Computed values

CdZn3STe3 [Pm] (+2% biaxial strain in the (001) plane, other dimensions held) was studied in Stillinger-Weber (force field), where its energy difference ΔE with respect to the unstrained lattice equals 8.838 meV/atom and its average of the two in-plane principal stresses (tension taken as positive) equals 2.473 GPa. Within PET-MAD-S 1.6 (machine-learned potential), tetragonal LiFeP [P4/nmm] (+3% axial strain in the [001] direction) is found to have an energy difference ΔE with respect to the unstrained lattice of 3.335 meV/atom and a σ (uniaxial, tension positive) of 2.508 GPa. Within r2SCAN, CuAu-ordered Ga2SbAs [P-4m2] (+2.25% biaxial strain in the (100) plane) is found to have an energy difference ΔE with respect to the unstrained lattice of 10.54 meV/atom and an average of the two in-plane principal stresses (tension taken as positive) of 2.780 GPa. Within PET-OMat-S (machine-learned potential), NiCu2Al [P2/m] (+1% biaxial strain in the (001) plane, other dimensions held) is found to have an energy difference ΔE with respect to the unstrained lattice of 2.620 meV/atom and an average of the two in-plane principal stresses (tension taken as positive) of 3.392 GPa. Within PET-MAD-S 1.6 (machine-learned potential), HfZr2NbO8 [Pmm2] (+3% uniaxial strain along [100], other dimensions held) is found to have an energy difference ΔE with respect to the unstrained lattice of 11.54 meV/atom and a σ (uniaxial, tension positive) of 10.75 GPa. Within CHGNet 0.3.0+D3(BJ) (machine-learned potential), a 2D slab of molybdenum ditelluride (MoTe₂) (uniaxially strained in-plane by -1.6%, normal to a shortest lattice vector) is found to have an energy difference ΔE with respect to the unstrained lattice of 1.764 meV/atom and a uniaxial stress as force per unit width (positive for tension) of -1.052 N/m. Within PBE+D3(BJ), tetragonal tin monoxide (ε_biax = +0.8% in the (001) plane) is found to have an energy difference ΔE with respect to the unstrained lattice of 0.972 meV/atom and an average of the two in-plane principal stresses (tension taken as positive) of 1.287 GPa. Within SevenNet-l3i5+D3(BJ) (machine-learned potential), monoclinic titanium orthosilicate (TiSiO₄) [P2] (+1.6% axial strain in the [010] direction) is found to have an energy difference ΔE with respect to the unstrained lattice of 0.438 meV/atom and a σ (uniaxial, tension positive) of 0.553 GPa. cubic Tl₃VSe₄ [I4̄3m] (ε_biax = -4.5% in the (001) plane) was studied in PBEsol, where its energy difference ΔE with respect to the unstrained lattice equals 23.85 meV/atom and its average of the two in-plane principal stresses (tension taken as positive) equals -3.088 GPa. Within revPBE, delafossite copper indium oxide (ε_biax = +1% in the (0001) plane) is found to have an energy difference ΔE with respect to the unstrained lattice of 1.454 meV/atom and an average of the two in-plane principal stresses (tension taken as positive) of 1.549 GPa. Within PBE, rhombohedral TiSi₄C₅ [R3m] (ε_biax = -1.2% in the (112̄0) plane) is found to have an energy difference ΔE with respect to the unstrained lattice of 4.791 meV/atom and an average of the two in-plane principal stresses (tension taken as positive) of -5.789 GPa. orthorhombic vanadium monoselenide (VSe) [Cmcm] (sheared by +2.25% between the [010] and [001] axes) was studied in SevenNet-l3i5 (machine-learned potential) (remark: doubtful: it relaxed to a cell whose proportions differ from the given one's by over 8%), where its energy difference ΔE with respect to the unstrained lattice equals 1.785 meV/atom and its stress in shear equals 1.425 GPa. Within PBE, monoclinic ordered AgInS₀.₅Se₁.₅ [C2] (-0.75% axial strain in the [100] direction) is found to have an energy difference ΔE with respect to the unstrained lattice of 0.155 meV/atom and a σ (uniaxial, tension positive) of -0.212 GPa. Within PET-OMat-S (machine-learned potential), CrS2 [Fd-3m] (-1.5% biaxial strain in the (001) plane) is found to have an energy difference ΔE with respect to the unstrained lattice of 1.710 meV/atom and an average of the two in-plane principal stresses (tension taken as positive) of -1.097 GPa. Within PBE+D3(BJ), rhombohedral ordered Ge₀.₅Si₀.₅N [R3m] (ε_biax = -2% in the (0001) plane) is found to have an energy difference ΔE with respect to the unstrained lattice of 14.97 meV/atom and an average of the two in-plane principal stresses (tension taken as positive) of -9.319 GPa. rhombohedral Sc₃GaO₆ [R3] ((112̄0) in-plane biaxial strain of +3%, no out-of-plane cell relaxation) was studied in PBEsol, where its energy difference ΔE with respect to the unstrained lattice equals 23.19 meV/atom and its average of the two in-plane principal stresses (tension taken as positive) equals 10.89 GPa. Within GFN1-xTB (tight binding), 3C-silicon carbide (sheared by +1.5% between the [001] and [110] axes) is found to have an energy difference ΔE with respect to the unstrained lattice of 1.398 meV/atom and a stress in shear of 2.657 GPa. Within LDA, rutile SnO2 [P42/mnm] (+1.5% shear strain between [100] and [001]) (remark: doubtful: it includes the strain energy of another functional's geometry) is found to have an energy difference ΔE with respect to the unstrained lattice of 0.664 meV/atom. Within PBE, rhombohedral CdHgAsI [R3m] (ε_biax = +1.5% in the (112̄0) plane) is found to have an energy difference ΔE with respect to the unstrained lattice of 1.183 meV/atom and an average of the two in-plane principal stresses (tension taken as positive) of 0.417 GPa. Nb2C [Pnma] (+0.75% biaxial strain in the (001) plane) was studied in PET-OMAD-S (machine-learned potential), where its energy difference ΔE with respect to the unstrained lattice equals 1.776 meV/atom and its average of the two in-plane principal stresses (tension taken as positive) equals 2.749 GPa. Within PBE, tetragonal ordered W₀.₅Mo₀.₅O₃ [P4mm] (+1.6% [100] uniaxial strain, lateral dimensions fixed) is found to have an energy difference ΔE with respect to the unstrained lattice of 3.378 meV/atom and a σ (uniaxial, tension positive) of 4.650 GPa. SnSiO4 [P21/c] (+2% uniaxial strain along [100]) was studied in PET-OMAD-S (machine-learned potential), where its energy difference ΔE with respect to the unstrained lattice equals 2.827 meV/atom and its σ (uniaxial, tension positive) equals 4.486 GPa. beta-germanium tetrabromide (ε_biax = +4.5% in the (001) plane) was studied in CHGNet 0.3.0+D3(BJ) (machine-learned potential), where its energy difference ΔE with respect to the unstrained lattice equals 3.679 meV/atom and its average of the two in-plane principal stresses (tension taken as positive) equals 0.329 GPa. anti-K2NiF4-type Ba₄Sb₂O (-3% axial strain in the [110] direction) was studied in PBE+D3(BJ), where its energy difference ΔE with respect to the unstrained lattice equals 7.188 meV/atom and its σ (uniaxial, tension positive) equals -2.233 GPa. orthorhombic Ti₂NbAl₅ [Pmm2] (ε_biax = -1% in the (100) plane) was studied in PET-OMat-S (machine-learned potential), where its energy difference ΔE with respect to the unstrained lattice equals 1.833 meV/atom and its average of the two in-plane principal stresses (tension taken as positive) equals -1.864 GPa. Within PET-OMat-S (machine-learned potential), orthorhombic YGaAlN₃ [Imm2] (ε_biax = +1.6% in the (001) plane) is found to have an energy difference ΔE with respect to the unstrained lattice of 7.127 meV/atom and an average of the two in-plane principal stresses (tension taken as positive) of 6.164 GPa. orthorhombic ordered InTe₀.₅S₀.₅ [Fmmm] (ε_biax = +2% in the (010) plane) was studied in SevenNet-l3i5 (machine-learned potential), where its energy difference ΔE with respect to the unstrained lattice equals 2.903 meV/atom and its average of the two in-plane principal stresses (tension taken as positive) equals 0.736 GPa. Within rigid-ion Morse (force field), monoclinic ordered Ba₀.₅Sr₀.₅TiO₃ [Cm] (sheared by +4.5% between the [100] and [010] axes) (remark: doubtful) is found to have an energy difference ΔE with respect to the unstrained lattice of 4.266 meV/atom and a stress in shear of 2.449 GPa. Within GFN1-xTB (tight binding), MoSSe [P-6m2] (-0.8% biaxial strain in the (0001) plane) (remark: doubtful: it relaxed to a cell whose proportions differ from the given one's by over 8%) is found to have an energy difference ΔE with respect to the unstrained lattice of 1.299 meV/atom and an average of the two in-plane principal stresses (tension taken as positive) of -1.397 GPa. Within PBE+D3(BJ), NbWS3Te [Pm] (-0.5% biaxial strain in the (001) plane) is found to have an energy difference ΔE with respect to the unstrained lattice of 0.892 meV/atom and an average of the two in-plane principal stresses (tension taken as positive) of -0.963 GPa. α-quartz-type iron phosphate [P3₁21] ((112̄0) in-plane biaxial strain of -1.5%, no out-of-plane cell relaxation) was studied in PET-OMat-S (machine-learned potential) (remark: not the ground state), where its energy difference ΔE with respect to the unstrained lattice equals 1.264 meV/atom and its average of the two in-plane principal stresses (tension taken as positive) equals -0.923 GPa. HfNb3N4 [Pmm2] (+1.5% biaxial strain in the (010) plane) was studied in PET-MAD-S 1.6 (machine-learned potential), where its energy difference ΔE with respect to the unstrained lattice equals 8.836 meV/atom and its average of the two in-plane principal stresses (tension taken as positive) equals 8.623 GPa.